Relaxed structures from a DFT study of Be on Si's site at the C core of the 90° Shockley partial in SiC (F-43m)

They can include metastable forms and reference structures, such as a clean host or a free molecule. Learned potentials proposed many of the starting structures, and made any amorphous part.

The defect in the dipole's cell (BeC288Si287), relaxed in r2SCAN:
576
Lattice="15.0888 -15.1411 0.0158 16.9147 15.1411 -0.0209 0 0 12.3218" pbc="T T T"
Si 17.461 -12.287 0.011
Si 13.844 -9.771 0.008
C 8.443 -7.883 0.016
C 15.641 -5.362 0.004
Si 22.667 -4.798 0.008
Si 6.599 -4.696 0.011
Si 17.429 -4.736 0.002
C 22.706 -2.967 -0.001
C 27.827 -2.874 0.022
C 6.524 -2.805 0.006
C 17.535 -2.846 0
Si 2.874 -2.197 0.012
Si 14.032 -2.195 0.002
C 2.619 -0.31 0.033
C 14.293 -0.311 0.003
Si 0.817 0.322 0.005
Si 6.052 0.36 0.017
C 16.279 2.214 -0.002
C 27.297 2.179 -0.006
Si 18.081 2.842 -0.005
Si 12.824 2.904 -0.001
C 18.153 4.733 0
C 23.554 4.674 0.028
C 12.865 4.771 0.004
Si 25.355 5.331 0.002
Si 14.626 5.385 0.001
Si 19.95 5.351 0.005
C 9.336 7.245 -0.005
C 14.632 7.264 0.005
C 19.966 7.25 0.002
Si 11.094 7.871 0.019
Si 16.396 7.891 -0.001
Si 21.755 7.884 0.007
C 11.066 9.737 0.045
C 16.359 9.779 -0.004
C 21.73 9.786 -0.003
Si 12.806 10.377 0.011
Si 18.124 10.409 -0.007
C 18.029 12.299 -0.014
Si 14.465 12.917 -0.015
Be 24.406 -2.693 0.075
Si 10.915 0.504 0.137
Si 23.542 2.745 0.051
C 25.283 -0.164 0.898
Si 8.815 0.506 1.165
C 26.656 -0.358 1.349
C 9.409 -2.733 1.448
C 13.061 -12.928 1.548
C 14.741 -10.403 1.549
C 20.031 -10.369 1.529
Si 16.509 -9.771 1.547
C 11.131 -7.883 1.546
C 16.489 -7.885 1.545
C 21.774 -7.884 1.535
Si 18.26 -7.254 1.542
Si 23.544 -7.284 1.546
Si 12.932 -7.25 1.547
C 12.964 -5.35 1.547
C 18.284 -5.373 1.543
C 7.549 -5.3 1.547
Si 20.061 -4.761 1.539
Si 9.366 -4.66 1.508
Si 14.77 -4.728 1.545
C 20.147 -2.877 1.541
C 14.876 -2.835 1.547
Si 21.951 -2.324 1.518
Si 26.897 -2.303 1.541
Si 16.695 -2.206 1.538
Si 11.338 -2.149 1.526
C 22.192 -0.417 1.489
C 16.936 -0.318 1.526
Si 18.761 0.306 1.496
Si 30.192 0.321 1.516
C 3.263 2.227 1.534
C 13.648 2.224 1.54
C 18.964 2.196 1.528
C 8.45 2.319 1.465
Si 26.307 2.741 1.544
Si 20.799 2.796 1.532
Si 4.985 2.903 1.516
Si 15.425 2.853 1.54
Si 10.2 2.951 1.523
C 15.494 4.741 1.541
C 20.849 4.702 1.543
C 26.254 4.668 1.537
C 10.219 4.799 1.536
Si 6.698 5.402 1.506
Si 11.986 5.391 1.542
Si 17.273 5.37 1.54
C 22.668 7.245 1.549
C 17.288 7.261 1.54
Si 13.74 7.885 1.544
Si 19.069 7.89 1.54
C 13.705 9.765 1.546
C 19.039 9.786 1.536
Si 15.457 10.401 1.535
Si 20.819 10.429 1.535
C 15.367 12.289 1.524
Si 17.109 12.931 1.525
C 16.896 14.824 1.522
Si 14.824 -12.291 1.551
Si 11.141 -9.796 1.551
Si 7.545 -7.233 1.558
C 23.529 -5.439 1.552
Si 25.257 -4.763 1.603
C 3.824 -2.815 1.556
Si 5.61 -2.146 1.568
C 5.338 -0.259 1.614
C 11.757 -0.298 1.588
Si 3.484 0.342 1.565
Si 13.5 0.332 1.558
C 24.418 2.08 1.625
Si 22.655 5.32 1.564
C 11.983 7.256 1.552
C 25.194 -2.88 1.666
Si 23.869 0.18 2.008
C 9.093 -0.277 2.892
Si 8.601 -2.104 3.021
C 29.311 -0.326 3.028
Si 21.33 0.242 3.024
Si 27.478 0.278 3.024
Si 7.58 2.948 3.014
C 7.581 4.802 3.041
C 15.719 -12.925 3.091
Si 17.469 -12.286 3.093
C 12.055 -10.417 3.09
C 17.397 -10.403 3.087
Si 13.84 -9.778 3.088
Si 19.151 -9.761 3.08
C 8.443 -7.888 3.095
C 13.823 -7.885 3.086
C 19.129 -7.891 3.081
Si 15.608 -7.255 3.084
Si 20.894 -7.276 3.077
Si 10.237 -7.23 3.084
C 15.641 -5.366 3.084
C 20.896 -5.421 3.083
C 10.255 -5.303 3.071
Si 22.661 -4.849 3.089
Si 12.079 -4.702 3.086
Si 17.428 -4.737 3.081
Si 6.651 -4.639 3.093
C 22.661 -3.025 3.096
C 27.828 -2.865 3.082
C 12.162 -2.804 3.095
C 17.53 -2.85 3.08
C 6.645 -2.672 3.092
Si 2.867 -2.199 3.09
Si 14.023 -2.189 3.09
Si 19.324 -2.235 3.072
C 2.627 -0.308 3.089
C 14.296 -0.305 3.111
C 19.543 -0.344 3.054
Si 0.83 0.324 3.074
Si 10.865 0.349 3.09
Si 16.105 0.325 3.085
C 21.671 2.137 3.093
C 11.015 2.24 3.058
C 16.286 2.214 3.077
C 27.258 2.168 3.069
C 5.824 2.35 3.068
Si 18.088 2.839 3.072
Si 29.051 2.828 3.063
Si 12.789 2.86 3.074
C 12.844 4.742 3.08
C 18.16 4.734 3.077
C 23.557 4.658 3.118
Si 25.359 5.325 3.086
Si 9.342 5.405 3.071
Si 14.615 5.37 3.08
Si 19.957 5.354 3.081
C 9.335 7.258 3.078
C 14.625 7.253 3.081
C 19.977 7.26 3.079
Si 11.096 7.872 3.089
Si 16.392 7.886 3.079
Si 21.771 7.9 3.083
C 11.071 9.736 3.108
C 16.356 9.774 3.075
C 21.761 9.825 3.075
Si 12.811 10.382 3.082
Si 18.121 10.406 3.073
C 18.024 12.296 3.066
Si 14.461 12.922 3.055
Si 24.339 -2.354 3.248
Si 6.015 0.5 3.216
Si 23.543 2.728 3.194
C 23.804 -0.513 3.806
Si 8.108 0.51 4.25
C 22.279 -0.51 4.432
C 8.44 2.32 4.549
C 13.046 -12.934 4.628
Si 14.816 -12.297 4.631
C 14.737 -10.408 4.629
C 20.03 -10.365 4.63
Si 11.154 -9.777 4.631
Si 16.507 -9.773 4.627
C 11.14 -7.872 4.623
C 16.487 -7.888 4.625
C 21.776 -7.882 4.619
Si 18.258 -7.256 4.621
Si 23.544 -7.282 4.635
Si 7.544 -7.235 4.636
Si 12.936 -7.246 4.625
C 12.969 -5.351 4.622
C 18.281 -5.378 4.623
C 23.539 -5.428 4.643
C 7.548 -5.304 4.632
Si 20.055 -4.772 4.621
Si 9.363 -4.663 4.622
Si 14.773 -4.728 4.623
C 20.124 -2.899 4.622
C 3.806 -2.834 4.624
C 14.882 -2.839 4.623
C 9.401 -2.735 4.619
Si 21.893 -2.342 4.615
Si 26.949 -2.27 4.633
Si 16.696 -2.205 4.62
Si 5.574 -2.147 4.628
C 26.733 -0.374 4.561
C 16.939 -0.319 4.62
Si 3.421 0.334 4.648
Si 13.436 0.343 4.646
Si 18.742 0.31 4.604
Si 30.174 0.314 4.586
C 3.256 2.228 4.623
C 13.636 2.226 4.619
C 18.953 2.201 4.615
Si 20.78 2.81 4.621
Si 26.346 2.81 4.644
Si 4.981 2.909 4.62
Si 10.195 2.905 4.596
Si 15.423 2.85 4.616
C 15.492 4.739 4.619
C 20.843 4.712 4.624
C 26.283 4.711 4.622
C 10.215 4.771 4.606
Si 22.65 5.328 4.646
Si 6.7 5.4 4.592
Si 11.98 5.381 4.62
Si 17.273 5.366 4.618
C 22.667 7.249 4.626
C 11.979 7.251 4.627
C 17.287 7.257 4.618
Si 13.739 7.88 4.62
Si 19.067 7.885 4.619
C 13.705 9.758 4.618
C 19.034 9.779 4.613
Si 15.456 10.401 4.613
Si 20.813 10.419 4.613
C 15.364 12.291 4.601
Si 17.108 12.932 4.603
C 16.899 14.825 4.591
Si 25.291 -4.815 4.677
C 25.267 -2.962 4.733
Si 11.294 -2.152 4.65
C 5.164 -0.285 4.683
C 11.575 -0.267 4.693
C 24.567 2.139 4.746
Si 24.991 0.26 4.987
C 7.827 -0.286 5.96
Si 8.319 -2.138 6.093
C 19.629 -0.341 6.108
C 29.363 -0.336 6.131
Si 21.503 0.251 6.064
Si 27.57 0.264 6.099
C 21.692 2.152 6.141
C 5.876 2.254 6.144
Si 7.589 2.934 6.101
C 7.579 4.788 6.126
Si 9.344 5.388 6.146
C 18.028 12.298 6.147
Si 14.466 12.908 6.146
C 15.712 -12.926 6.173
Si 17.462 -12.285 6.173
C 12.056 -10.413 6.172
C 17.396 -10.398 6.168
Si 13.839 -9.776 6.171
Si 19.149 -9.743 6.162
C 8.443 -7.882 6.177
C 13.822 -7.882 6.167
C 19.135 -7.871 6.162
Si 15.608 -7.253 6.166
Si 20.905 -7.256 6.16
Si 10.241 -7.239 6.164
C 15.641 -5.363 6.165
C 20.923 -5.384 6.165
C 10.27 -5.328 6.15
Si 22.696 -4.789 6.182
Si 6.599 -4.697 6.171
Si 12.088 -4.713 6.162
Si 17.429 -4.735 6.163
C 22.746 -2.903 6.185
C 27.839 -2.91 6.168
C 6.524 -2.806 6.166
C 12.192 -2.822 6.16
C 17.532 -2.845 6.162
Si 2.873 -2.197 6.173
Si 14.031 -2.195 6.162
Si 19.33 -2.226 6.155
C 2.619 -0.31 6.196
C 14.293 -0.311 6.163
Si 0.817 0.322 6.17
Si 16.093 0.324 6.152
Si 6.053 0.36 6.177
C 16.279 2.214 6.157
C 27.272 2.159 6.171
C 11.072 2.348 6.151
Si 18.081 2.842 6.155
Si 23.544 2.754 6.232
Si 29.049 2.833 6.158
Si 12.824 2.904 6.158
C 18.154 4.733 6.16
C 23.551 4.678 6.189
C 12.865 4.771 6.161
Si 25.353 5.331 6.166
Si 14.626 5.385 6.16
Si 19.951 5.351 6.164
C 9.338 7.242 6.155
C 19.966 7.249 6.162
C 14.63 7.264 6.162
Si 11.099 7.858 6.175
Si 16.396 7.891 6.159
Si 21.755 7.882 6.166
C 11.075 9.721 6.199
C 16.358 9.778 6.155
C 21.73 9.784 6.156
Si 12.819 10.361 6.164
Si 18.123 10.409 6.153
Si 24.516 -2.325 6.331
Si 10.915 0.503 6.298
C 25.06 -0.496 6.784
Si 8.815 0.505 7.325
C 26.59 -0.493 7.492
C 9.409 -2.732 7.609
C 8.45 2.317 7.625
C 13.055 -12.934 7.71
Si 14.818 -12.294 7.712
C 14.739 -10.405 7.71
C 20.031 -10.369 7.69
Si 11.133 -9.801 7.713
Si 16.508 -9.771 7.708
C 11.129 -7.885 7.708
C 16.489 -7.885 7.705
C 21.774 -7.885 7.696
Si 12.929 -7.252 7.708
Si 18.261 -7.252 7.704
Si 23.544 -7.295 7.709
Si 7.544 -7.231 7.719
C 12.963 -5.351 7.707
C 18.287 -5.371 7.703
C 23.537 -5.449 7.716
C 7.548 -5.298 7.708
Si 20.063 -4.756 7.706
Si 9.366 -4.66 7.669
Si 14.769 -4.728 7.706
C 20.143 -2.872 7.699
C 3.824 -2.816 7.716
C 14.873 -2.835 7.707
Si 21.92 -2.282 7.719
Si 26.955 -2.333 7.723
Si 16.691 -2.204 7.7
Si 5.61 -2.146 7.729
Si 11.337 -2.149 7.687
C 22.174 -0.388 7.662
C 11.757 -0.297 7.749
C 16.933 -0.317 7.688
Si 3.485 0.342 7.725
Si 13.501 0.332 7.719
Si 18.758 0.308 7.663
Si 30.174 0.312 7.679
C 3.263 2.227 7.694
C 13.647 2.225 7.7
C 18.961 2.198 7.69
Si 26.271 2.729 7.717
Si 20.795 2.8 7.698
Si 4.985 2.903 7.677
Si 10.201 2.948 7.684
Si 15.425 2.854 7.7
C 15.493 4.743 7.702
C 20.847 4.706 7.704
C 26.245 4.667 7.701
C 10.219 4.795 7.696
Si 22.654 5.327 7.728
Si 6.697 5.4 7.667
Si 11.987 5.385 7.702
Si 17.273 5.37 7.701
C 11.985 7.246 7.711
C 22.667 7.249 7.71
C 17.287 7.261 7.701
Si 13.741 7.88 7.706
Si 19.069 7.889 7.701
C 13.707 9.756 7.708
C 19.038 9.785 7.696
Si 15.456 10.398 7.697
Si 20.819 10.428 7.696
C 15.366 12.284 7.688
Si 17.106 12.93 7.686
C 16.888 14.822 7.683
Si 25.285 -4.836 7.782
C 5.339 -0.259 7.774
C 24.387 2.107 7.821
C 25.253 -2.994 7.868
Si 23.92 0.229 8.049
C 9.093 -0.277 9.053
Si 27.397 0.261 9.137
C 15.72 -12.926 9.249
C 12.052 -10.421 9.25
C 17.396 -10.404 9.247
Si 13.837 -9.78 9.248
Si 19.151 -9.762 9.241
C 13.822 -7.886 9.246
C 19.129 -7.891 9.242
Si 15.607 -7.255 9.245
Si 20.893 -7.277 9.24
Si 10.236 -7.228 9.244
C 15.64 -5.366 9.243
C 20.897 -5.422 9.243
C 10.255 -5.301 9.231
Si 12.079 -4.701 9.247
Si 17.426 -4.736 9.242
C 22.666 -3.025 9.245
C 17.527 -2.849 9.238
Si 2.866 -2.2 9.25
Si 19.319 -2.23 9.238
Si 8.601 -2.104 9.182
C 2.627 -0.309 9.248
C 19.544 -0.339 9.219
C 29.276 -0.332 9.181
Si 0.829 0.323 9.231
Si 16.104 0.325 9.248
Si 21.34 0.256 9.191
C 11.015 2.239 9.22
C 16.285 2.214 9.239
C 27.247 2.163 9.229
C 5.824 2.348 9.228
Si 18.087 2.84 9.235
Si 29.038 2.821 9.222
Si 7.579 2.945 9.174
Si 12.789 2.86 9.236
C 12.844 4.741 9.243
C 18.159 4.735 9.239
C 7.58 4.798 9.201
Si 25.353 5.33 9.246
Si 9.342 5.398 9.232
Si 14.615 5.37 9.243
Si 19.956 5.355 9.244
C 9.336 7.248 9.239
C 14.623 7.253 9.246
C 19.976 7.262 9.241
Si 16.391 7.886 9.242
Si 21.77 7.903 9.246
C 16.354 9.773 9.239
C 21.761 9.826 9.236
Si 18.12 10.406 9.235
C 18.023 12.295 9.227
Si 14.455 12.917 9.222
Si 17.469 -12.287 9.253
C 8.442 -7.883 9.256
Si 22.664 -4.85 9.252
Si 6.651 -4.638 9.254
C 27.839 -2.894 9.272
C 12.162 -2.803 9.257
C 6.645 -2.671 9.253
Si 14.022 -2.188 9.251
C 14.296 -0.304 9.272
Si 10.865 0.349 9.251
C 21.661 2.151 9.261
Si 23.532 2.754 9.345
C 23.548 4.679 9.29
Si 11.102 7.849 9.258
C 11.086 9.694 9.28
Si 12.814 10.367 9.255
Si 24.349 -2.369 9.448
Si 6.016 0.499 9.377
C 23.835 -0.52 9.928
Si 8.108 0.51 10.411
C 22.3 -0.518 10.576
C 26.732 -0.377 10.738
Si 30.171 0.314 10.728
C 8.44 2.319 10.71
C 16.898 14.825 10.744
C 13.049 -12.934 10.781
Si 14.817 -12.297 10.787
C 14.737 -10.408 10.789
C 20.029 -10.368 10.79
Si 11.154 -9.776 10.789
Si 16.506 -9.774 10.787
C 11.14 -7.87 10.783
C 16.485 -7.889 10.786
C 21.773 -7.888 10.779
Si 18.256 -7.258 10.782
Si 23.542 -7.286 10.793
Si 7.543 -7.232 10.797
Si 12.936 -7.245 10.785
C 12.969 -5.35 10.782
C 18.277 -5.38 10.781
C 23.535 -5.443 10.798
C 7.548 -5.303 10.794
Si 20.051 -4.773 10.782
Si 25.287 -4.811 10.831
Si 9.363 -4.662 10.783
Si 14.773 -4.728 10.784
C 20.12 -2.899 10.773
C 3.806 -2.834 10.785
C 14.882 -2.839 10.784
C 9.401 -2.735 10.78
Si 21.908 -2.362 10.789
Si 26.91 -2.284 10.808
Si 11.294 -2.152 10.812
Si 16.697 -2.205 10.782
Si 5.574 -2.147 10.789
C 5.164 -0.285 10.843
C 16.94 -0.318 10.783
Si 3.421 0.333 10.807
Si 13.436 0.343 10.808
Si 18.746 0.31 10.767
C 3.255 2.226 10.783
C 13.636 2.226 10.781
C 18.951 2.202 10.779
Si 20.777 2.812 10.784
Si 26.35 2.816 10.796
Si 4.98 2.907 10.78
Si 10.195 2.904 10.758
Si 15.422 2.85 10.778
C 15.491 4.739 10.781
C 20.841 4.715 10.789
C 26.282 4.715 10.781
C 10.215 4.769 10.768
Si 22.647 5.337 10.809
Si 6.698 5.397 10.752
Si 11.98 5.379 10.786
Si 17.273 5.366 10.78
C 11.981 7.245 10.799
C 17.287 7.257 10.781
C 22.664 7.255 10.792
Si 13.738 7.88 10.79
Si 19.067 7.885 10.781
C 13.704 9.759 10.794
C 19.034 9.779 10.775
Si 15.454 10.402 10.778
Si 20.813 10.419 10.775
C 15.364 12.291 10.767
Si 17.108 12.931 10.764
C 25.259 -2.985 10.886
C 11.575 -0.267 10.855
C 24.567 2.138 10.906
Si 25.006 0.255 11.129
C 7.826 -0.285 12.122
Si 21.525 0.239 12.209
Si 27.627 0.298 12.216
C 15.712 -12.927 12.332
C 12.063 -10.404 12.331
C 17.394 -10.401 12.329
Si 19.146 -9.748 12.322
C 13.824 -7.879 12.328
C 19.128 -7.881 12.323
Si 15.609 -7.252 12.327
Si 20.896 -7.267 12.319
Si 10.241 -7.238 12.325
C 20.901 -5.41 12.322
C 10.27 -5.327 12.311
Si 12.089 -4.713 12.323
C 12.193 -2.822 12.322
Si 19.34 -2.232 12.313
Si 8.319 -2.138 12.254
C 19.641 -0.344 12.268
C 29.389 -0.329 12.287
Si 16.093 0.324 12.313
C 21.697 2.145 12.301
C 5.875 2.254 12.305
C 11.072 2.349 12.314
Si 29.066 2.847 12.311
Si 7.589 2.934 12.262
C 7.579 4.789 12.287
Si 9.343 5.392 12.307
